DFT results

Formula & Symmetry & System & Theory & Result \\
\hline
TiN & Fm-3m & cleavage through a sheet of Sc on Ti sites in the (100) plane, 2.79 Sc per nm² or 1 per 4 primitive cells of the plane, neutral cell, cut between atomic planes 2.12 Å apart, with Ti and N outermost on both sides & r2SCAN meta-GGA & traction (at a rigid opening of 0.25 Å) 27.7 GPa; traction (at a rigid opening of 0.39 Å) 30.1 GPa; traction (at a rigid opening of 0.45 Å) 29.9 GPa; traction (at a rigid opening of 0.65 Å) 25.8 GPa; traction (at a rigid opening of 0.9 Å) 18.7 GPa; traction (at a rigid opening of 1.4 Å) 7.85 GPa \\
Cu & Fm-3m & cleavage through a sheet of S on Cu sites in the (111) plane, 18.09 S per nm² or 1 per primitive cell of the plane, neutral cell, cut between atomic planes 2.06 Å apart & r2SCAN meta-GGA & traction (at a rigid opening of 0.25 Å) 9.13 GPa; traction (at a rigid opening of 0.35 Å) 9.64 GPa; traction (at a rigid opening of 0.45 Å) 9.34 GPa; traction (at a rigid opening of 0.65 Å) 7.94 GPa; traction (at a rigid opening of 0.9 Å) 5.94 GPa; traction (at a rigid opening of 1.4 Å) 3.31 GPa \\